Computed values

At the ωB97M-V//PBE0-D3(BJ) level, the gas-phase reaction V(SMe)4 → V(SMe)3 + SMe (remark: not checked against measurements; unsure, as CCSD(T) disagrees) shows a bond dissociation enthalpy, ΔH_298 of 222.5 kJ/mol, a reaction Gibbs free energy at 298 K and 1 bar of 172 kJ/mol, a reaction Gibbs free energy at 500 K and 1 bar of 134 kJ/mol and a reaction Gibbs free energy at 700 K and 1 bar of 96 kJ/mol.
At the r2SCAN+rVV10 level, a Hf atom (bonded to 4 Cl, and to 2 As and Ga of the surface) of intact adsorbed HfCl4 on clean (110)-oriented GaAs surface (surface coverage 0.74 nm⁻²) shows a d_min(Hf–Cl) of 2.31 Å, a d_max(Hf–Cl) of 2.52 Å, a bond length between adsorbate Hf and surface As of 2.96 Å, a bond length between adsorbate Hf and surface Ga of 3.21 Å and a perpendicular height above the outermost heavy atom of the adsorbate-free substrate of 2.1 Å.